Simulation summary

Si2GeN4 (010) in No. 11, thickness t = 4.4 Å by GGA-PBEsol → CBM depth below vacuum 5.25 eV
CsMoTeO6 (11-20) in No. 149, thickness t = 10.7 Å by MVS → CBM depth below vacuum 4.54 eV
Rb2MgCl2Br2 (100) in No. 139, thickness t = 12.5 Å by HSEsol → CBM depth below vacuum 1.71 eV
Mo3S5Te in No. 8, 2D form, 2-layer stack by rVV10 (remark: doubtful) → CBM depth below vacuum 3.96 eV
gallium dibromide, film with its surfaces parallel to the (001) planes, ~10 Å thick, outermost Br replaced by Cl by HSEsol → CBM depth below vacuum 3.41 eV
CdSbO2Cl (010) in No. 11, thickness t = 8.0 Å by HSE → CBM depth below vacuum 3.11 eV
MgMnBi2S4Br2 (110) in No. 12, thickness t = 11.1 Å by TASK (remark: not the ground state) → CBM depth below vacuum 3.46 eV
Bi2Sb2STe5 in No. 8, 2D form, 2-layer stack by PBE0@PBE → CBM depth below vacuum 4.10 eV
Na4LiI5 (010) in No. 71, thickness t = 12.7 Å by WC → CBM depth below vacuum 1.93 eV
YPo (10-10) in No. 225, thickness t = 5.1 Å by r²SCAN → CBM depth below vacuum 3.26 eV
SrSn2As2 (11-20) in No. 166, thickness t = 4.2 Å by HSE → CBM depth below vacuum 3.49 eV
RaS2 (010) in No. 15, thickness t = 9.6 Å by HSE → CBM depth below vacuum 2.08 eV
Mo2Se3Te in No. 12, 2D form, 2-layer stack by HSE06+D3 → CBM depth below vacuum 3.49 eV
MgBeCd2Te4 (010) in No. 8, thickness t = 8.8 Å by HSE → CBM depth below vacuum 3.23 eV
UO2Br, 2D form by TASK → CBM depth below vacuum 5.72 eV
TlAu3O6 in No. 12, 2D form, 2-layer stack by MS-B86bl → CBM depth below vacuum 4.70 eV
NaCaClBr2 in Cmcm, (100) surface, 6.2 Å film by WC → CBM depth below vacuum 1.83 eV
Ga5NPAs3 (010) in No. 44, thickness t = 7.6 Å by r²SCAN → CBM depth below vacuum 4.51 eV
Hf2TiS2Se4 in C2/m, sheet, 2 layers by HSE06+D3 → CBM depth below vacuum 5.13 eV
FeSeS in P213, (001) surface, 11.0 Å film by r²SCAN+rVV10 → CBM depth below vacuum 4.26 eV
Ga3Al2As5 (100) in No. 119, thickness t = 4.0 Å by LDA → CBM depth below vacuum 3.77 eV
Sn3GeSe4 in P2/c, (010) surface, 16.6 Å film by r²SCAN → CBM depth below vacuum 3.99 eV
ZnPS3 in No. 148, 2D form, 1 ML by rev-vdW-DF2 → CBM depth below vacuum 4.01 eV
GaAlSeS in P3m1, sheet, 2 layers by LDA (remark: doubtful) → CBM depth below vacuum 3.68 eV
La3ScO6 in Amm2, (010) surface, 9.3 Å film by GGA-PBEsol → CBM depth below vacuum 1.84 eV
MoGe2O6 in C2/c, (001) surface, 5.3 Å film by HSE (remark: doubtful: this k-mesh is coarse for a metal) → CBM depth below vacuum 4.20 eV
ZrSSe in No. 10, 2D form, 1 ML by HSE06+D3 → CBM depth below vacuum 5.13 eV
GdCuO2, film with its surfaces parallel to the (11-20) planes, ≈7-Å-thick layer, indices in the ordered crystal's lattice basis by r²SCAN → CBM depth below vacuum 1.68 eV
Tl2Cu2GeTe4 in Fmm2, (110) surface, 16.5 Å film by r²SCAN → CBM depth below vacuum 4.39 eV
CrS2 in R3m, sheet, 1 layer by HISS → CBM depth below vacuum 5.33 eV
In4GaAs5 (100) in No. 82, thickness t = 19.0 Å by HISS → CBM depth below vacuum 3.65 eV
Mg2CuAs2O8 (001) in No. 2, thickness t = 18.6 Å by HISS → CBM depth below vacuum 4.43 eV